- β-Si3N4(0001) with OH and NH coverages of 6.0 and 6.0 nm⁻², etch step (*N)2(*NH)Si(OH) + H2O(g) → (*N)(*NH)Si(OH)2 + *NH (H2O breaking the Si-N back bond (to *N), with a neighbouring group of the surface as the proton's relay), 1.50 nm² cell: HSE06-D3(BJ)//r2SCAN+rVV10 (remark: one edge is a state of the slab's back; the surface is metastable, as it has a lower form) calculated Eg of the thin slab before reaction, surface states included 5.02 eV, highest occupied level of the slab relative to the vacuum level before reaction -7.26 eV, energy of the lowest unoccupied state of the initial slab, referenced to vacuum -2.24 eV, calculated gap between the highest occupied and lowest unoccupied levels of the thin slab with adsorbed products, including surface states 5.05 eV